Crystal, Case, Theory, Remark, Initial-state Zn 1s binding-energy shift (relative to its element's mean in the defect-free film) [eV], Initial-state Zn 1s binding-energy shift (relative to the same atom without the defect) [eV]
low-density amorphous InGaZnO4 (5.53 g/cm³), "Zn atom (bonded to 4 O; 3.98 Å from the defect) at an O vacancy holding two H (charge 0; as two H on metals; the missing O was bonded to 2 In and 1 Zn; nearest metals In at 2.0 Å, Zn at 2.1 Å, In at 2.1 Å, Zn at 3.6 Å and Zn at 3.6 Å)", r²SCAN, not checked against measurements; a learned potential made the glass; with the core hole its sign may differ, 0.20, 0.02